MgRh2 (P6_3/mmc, No. 194) | r²SCAN | ε1 at 633 nm -6.1 | imaginary dielectric function ε2(633 nm) 22
Ag5Ga4 (Immm, No. 71) | r²SCAN | unscreened plasma frequency 6.79 eV | Fermi velocity vF (rms) 10.3 ×10⁵ m/s | ρ·λ 11.5 ×10⁻¹⁶ Ω m² | ħω_p,min 5.88 eV | Drude plasma energy (maximum over directions) 7.86 eV | electrical resistivity times electron mean free path (ρ·λ) for transport along the best axis 8.64 ×10⁻¹⁶ Ω m²
CuScTi (P4/nmm, No. 129) | r²SCAN | DOS(EF) 1.16 per eV per atom
NiO6ScTe (P4_2nm, No. 102) | r2SCAN+U | electron DOS mass mde 15 m_0 | effective conduction band density of states (300 K) 1.5e+21 cm⁻³ | separation between the lowest conduction band and the next one of the same spin 0.00 eV | hole eff. mass 1.9 m_0 | mh* (DOS) 1.9 m_0 | hole effective density of states (Nv) at 300 K 6.5e+19 cm⁻³